compound, space group, functional, ΔH_f [eV/atom]
MgNbO3, Pm-3m, MACE-MPA-0 (machine-learned potential), -2.2
ZnTiIr2, "Fm-3m, #225", r2SCAN+SOC, -0.8
LaTaO4, Cmc21, PBE, -3.3
Zn4SSe2Te, "Pm, #6", PBE, -0.6